DFT results

Task: estimate the B3LYP-D4/C-PCM with no outer waters result for aqueous [Cu(C2H4NO2)2(H2O)] (square pyramidal, doublet, ligand bound by 2 amine N and 2 carboxyl O; ligand, in any protonation state: glycinate).
Answer: oxygen–hydrogen bond length for the most positive hydrogen 0.970 Å, vibrational ZPE 431.0 kJ mol⁻¹ and coordination number of copper 5

Q: What does rev-vdW-DF2 give for Al-terminated γ-TiAl(110) with one Ti atom replaced by Sn at a depth of 1.3 Å (indices of the four-atom cell) (remark: this method missed its lab check on pure metals)?
A: The Sn-for-Ti substitution energy vs. α-Sn(s) and Ti(s) is 0.00 eV and the E<sub>segr</sub> from a like site at 4.2 Å depth to this site (negative if exothermic) is -0.85 eV.

Task: estimate the r2SCAN on HSE06 geometries result for a vacancy on the oxygen sublattice (VO) in wurtzite ZnO (charge +1, spin 1/2, about C3v symmetry, nucleus: O with 4 Zn at 1.94 to 1.99 Å, 1.94 Å from the atom with the most spin, mean of 3 alike) (remark: this charge is never the stable one; in a test radical the isotropic part was over 25% off the all-electron value).
Answer: isotropic ¹⁷O hyperfine constant A<sub>iso</sub> -16.5 MHz and ¹⁷O anisotropic HFCC A<sub>aniso</sub> (A∥ = A<sub>iso</sub> + 2A_aniso) -4.15 MHz

Task: estimate the HSE06-D3(BJ)//r2SCAN+rVV10 result for HfCl4 adsorbed on a full inhibitor layer of benzoic acid (bound by PhCOOH + NH2* → C7H5O2* + NH3; 4.3 per nm²), less one molecule per cell, on amorphous Si3N4 with 4.3 NH2 and 4.3 NH per nm² (1.16 nm² cell) (remark: not checked against measurements; one patch of a glass that a learned potential made; the slab has a lower form).
Answer: adsorption energy for molecular (undissociated) adsorption, negative if favorable -0.76 eV

Q: What does ωB97M-V/SMD//B3LYP-D4 give for the second transition state in the aqueous cleavage of the Si-O bond of Si-OH at a corner of the cage Si4O6, whose other corners bear H (a cluster model of SiO2) by F⁻ (3 further explicit waters, etchant at 1 mol/L, associative path; at this point: Si-O forms)?
A: The Wiberg index of the scissile Si–O bond to the leaving group is 0.65, the IAO partial charge of the central Si is 1.87 e, the IAO charge on the leaving O is -0.87 e and the Wiberg bond order of the Si–O bond being formed is 0.11.

Task: estimate the HSE06 ΔSCF on r2SCAN+rVV10 geometries result for a C atom (bonded to 3 H and Si; one of 3 alike) of intact adsorbed SiMe3Cl on clean (10-10) surface of AlN (coverage 1.08 per nm²) (remark: its lab check passed, but had no case like this; at best metastable, as a reacted form is lower).
Answer: C 1s XPS binding energy referred to the vacuum level of the surface before adsorption and calibrated to a single measured peak 289.74 eV

Q: What does HISS give for Cl on O's site in amorphous InGaZnO4 of low density (4.75 g/cm³) (at an O site originally bonded to Ga at 1.80 Å, Zn at 1.91 Å, Zn at 2.10 Å, Fermi level at the conduction band minimum, against ½Cl2 and ½O2) (remark: a learned potential made the glass; not checked against measurements; one site in one model)?
A: The formation energy of the defect in the +1 charge state is 1.65 eV and the formation energy of the defect in the -1 charge state is 1.88 eV.

Task: estimate the optB88-vdW//rev-vdW-DF2 result for CoCl<sub>2</sub>(ads) → CoCl(ads) + Cl(ads) on Si-terminated CoSi<sub>2</sub>(111) (remark: this method puts whole depositions too far uphill).
Answer: ΔE<sub>rxn</sub> (species adsorbed separately) -0.04 eV

Q: What does HSE06 give for an O vacancy near the interface of SiO2 on 4H-SiC(11-20) (4.9 Å into the amorphous SiO2 from interface 1, at a site bonded to 2 Si) (remark: one site in one model; a metastable level; not converged with the cell's size; this method missed its lab check)?
A: The E<sub>t</sub> − E<sub>v</sub> (+2/+1), 4H-SiC is 2.29 eV, the +2/+1 defect level measured down from the conduction-band bottom of 4H-SiC is 0.84 eV, the (+2/+1) charge transition level above the a-SiO<sub>2</sub> VBM is 4.59 eV and the E<sub>C</sub> − E<sub>t</sub> (+2/+1, a-SiO<sub>2</sub>) is 2.88 eV.

Q: What does detailed balance with unit sticking on RPBE//rev-vdW-DF2 give for adsorbed C<sub>6</sub>H<sub>6</sub> on Ru(0001) (remark: the same calculation in rev-vdW-DF2 missed its lab check on binding energies)?
A: The log10 k<sub>des</sub>(200 °C) in s⁻¹ is 9.6, the log10 k<sub>des</sub>(300 °C) in s⁻¹ is 10.8 and the log10 k<sub>des</sub>(400 °C) in s⁻¹ is 11.6.

Q: What does r2SCAN+rVV10 give for HfO<sub>2</sub> with the monoclinic P21/c structure, Nd acceptors on 12.5% of the cation sublattice, O-site vacancies (3.12%) providing charge compensation (stress-free, one quasi-random Hf28Nd4O62 cell)?
A: The effective coordination number (ECN) of Nd is 6.6, the mean bond length at Nd sites is 2.353 Å, the effective coordination number (ECN) of Hf is 6.5, the mean bond length at Hf sites is 2.122 Å, the effective coordination number (ECN) of O is 3.3 and the mean bond length at O sites is 2.136 Å.

Q: What does optB88-vdW//rev-vdW-DF2 give for TiBr<sub>4</sub> adsorbed on silicon-terminated C54-TiSi<sub>2</sub>(111) after deposition of 8.8 at./nm² of silicon (1.36 nm² cell) (remark: the same calculation in rev-vdW-DF2 missed its lab check on clean surfaces; an adsorbed state may be short-lived)?
A: The change in E<sub>ads</sub> with respect to the pristine surface (positive = less strongly bound) is 0.18 eV.

Q: What does transition-state theory on rev-vdW-DF2//r2SCAN+rVV10 give for HfCl4 adsorbed on a full inhibitor layer of 2,2,6,6-tetramethyl-3,5-heptanedione (enol) (bound by Hthd + OH* → C11H19O2* + H2O; 1.4 per nm²) on a-SiO<sub>2</sub> (4.1 OH/nm²) (1.45 nm² cell, gas at 10 Pa) (remark: not checked against measurements; one patch of a glass that a learned potential made; the reference layer relaxed to a lower form; the slab has a lower form; with estimated vibrations)?
A: The lg θ<sub>eq</sub> for molecular adsorption at 250 °C, with no reactions considered is -6.3.

Q: What does optB86b-vdW on r2SCAN geometries give for Zn dissolved in Al<sub>2</sub>Cu [I4/mcm, no. 140] (rich limits set by the pure elements or spontaneous vacancies, ignoring other compounds) (remark: the same calculation in r2SCAN missed its lab check)?
A: The Cu-rich equilibrium activation enthalpy of diffusion via V_Al, with its most stable site as the zero of energy is 1.65 eV and the Al-rich equilibrium activation enthalpy of diffusion via V_Al, with its most stable site as the zero of energy is 2.19 eV.

Task: estimate the ωB97M-V//ωB97X-D3(BJ) result for the gas-phase dissociation Co(CO)(NO)(NCMe) → Co(CO)(NCMe) + NO (NCMe: acetonitrile) (remark: not checked against measurements; the double hybrid and the other functionals disagree; spin-contaminated).
Answer: ΔE<sub>diss</sub>(0 K) 1.48 eV

Task: estimate the PBE0-D3(BJ)//ωB97X-D3(BJ) result for dissociative electron attachment to gas-phase RuOCl<sub>4</sub> yielding RuOCl<sub>3</sub>⁻ + Cl (remark: not checked against measurements).
Answer: thermochemical onset at 0 K -2.22 eV